WC gives the scandium telluride ScTe [P-6m2] (remark: doubtful: it includes the strain energy of another functional's geometry) an energy per atom referenced to the NiAs-type structure of 70.71 meV/atom. LDA predicts that the vanadium phosphide VP [P-6m2] (remark: doubtful: it includes the strain energy of another functional's geometry) has an energy per atom referenced to the NiAs-type structure of 12.05 meV/atom. AM05 predicts that B3 MgSe (remark: doubtful: it includes the strain energy of another functional's geometry) has an energy per atom referenced to the NiAs-type structure of 23.18 meV/atom.